Computed values

crystal & symmetry & theory & result \\
\hline
Ge$_{3}$TeSe$_{2}$ & P3m1, no. 156 & r2SCAN+D4 & energy cost of exfoliation per unit area (ΔE$_{exf}$) 36.3 meV/Å^2; exfoliation energy E$_{exf}$ (dispersion term omitted) 19.94 meV/Å^2 \\
tellurantimony (antimony telluride) & - & r2SCAN+U+rVV10 & energy cost of exfoliation per unit area (ΔE$_{exf}$) 20.4 meV/Å^2 \\
Bi2SnSe4 & R-3m & r2SCAN+rVV10 & energy cost of exfoliation per unit area (ΔE$_{exf}$) 18.8 meV/Å^2; exfoliation energy E$_{exf}$ (dispersion term omitted) 3.99 meV/Å^2 \\
2H-molybdenum ditelluride & P6$_{3}$/mmc, no. 194 & r2SCAN+D4 & energy cost of exfoliation per unit area (ΔE$_{exf}$) 20.0 meV/Å^2; exfoliation energy E$_{exf}$ (dispersion term omitted) 4.86 meV/Å^2 \\